Crystal & Case & Theory & Result \\
\hline
α-cristobalite SiO2(101) with 4.9 Si-H per nm² & surface Si atom (bonded to 4 O; 1.5 Å below the surface's top heavy atom; one of 4 alike) & r2SCAN on r2SCAN+rVV10 geometries & ground-state q_Bader(Si) 3.23 e; Si Bader charge (core-hole state, incl. hole charge) 3.52 e \\
bare Si(100) p(2×2) surface with tilted dimers & surface Si atom (bonded to 3 Si, and to Si of the adsorbate; 0.4 Å below the adsorbate-free surface's top heavy atom; one of 2 alike) beside intact adsorbed SiH2, surface coverage 0.85 nm⁻² & r2SCAN on r2SCAN+rVV10 geometries & ground-state q_Bader(Si) -0.10 e; Si Bader charge (core-hole state, incl. hole charge) -1.41 e; highest minus lowest initial-state Si 2p3/2 core-level shift (CLS) among like atoms 0.19 eV \\